Calculated properties

MoBr3 adsorbed on Mo(321) / detailed balance with unit sticking on rev-vdW-DF2 (remark: this method missed its lab check on binding energies; some starts fell apart, so it may be short-lived) / log10 of the desorption rate constant in s⁻¹ (200 °C) -45.1 / log10 of the desorption rate constant in s⁻¹ (300 °C) -34.1 / log10 of the desorption rate constant in s⁻¹ (400 °C) -26.4
one Ag atom on free-standing monolayer 1H-MoS2 with three empty S columns about one ring, where it lands / r2SCAN+rVV10 (remark: this method missed its lab check) / distance from the sheet's mid-plane 2.10 Å
CHOH(a) → COH(a) + H(a) on the Cu(111) facet / optB88-vdW//rev-vdW-DF2 (remark: not checked against measurements) / reaction energy (each species adsorbed separately) 0.20 eV
Lu-substituted wurtzite AlN (8.33% cation-site substitution), zero external stress, single Al$_{44}$Lu$_{4}$N$_{48}$ SQS cell, lowest-lying free (unconstrained) switching path found, 48-f.u. cell / r2SCAN+rVV10 / volume per cation site (at the transition state) 21.96 Å³ / c/a ratio (at the transition state) 1.591 / theoretical band gap (at the transition state) 3.96 eV